Compound  Space group  Method  Formation energy from the elements [eV per atom]
Sr₃CdO₄  Pm-3m  HSE06  -2.3
CaLu₅Sc₅SiO₁₈  Pc  r2SCAN0  -3.7
Pt₃Hg₂Bi₂  R-3m  r2SCAN+rVV10  -0.1
CuInMo₂O₈  C2/m  r²SCAN  -1.8
LiHg2Cd8MoS12  P1  r2SCAN+rVV10  -0.6
Pt₂GeAsSe₂  P2₁  r²SCAN  -0.5
RaSc₂Os  P4/nmm  r²SCAN  -0.2
Na₂Li₆Ti₁₂B₃₂I  R-3m  r²SCAN  -0.8